Calculated properties

1. hydroxylated cubic bixbyite In2O3(111) (3.4 bridging OH/nm²), In atom (in CH4InO; bonded to O and C, and to 2 O of the surface) of the adsorbed product of the step O-InMe2* + H2O → O-InMe(OH)* + CH4 (earlier: InMe3 binds at O-H and loses Me as CH4), θ = 0.56 nm⁻²: r2SCAN ΔSCF on r2SCAN+rVV10 geometries (remark: its lab check passed, but had no case like this; the product may have lower forms) In 3d5/2 core-level shift with respect to the substrate line 1.00 eV, initial-state component of the In 3d5/2 binding energy shift with respect to the substrate line 0.56 eV, final-state relaxation term in BE(In 3d5/2) − BE(substrate In 3d5/2) 0.44 eV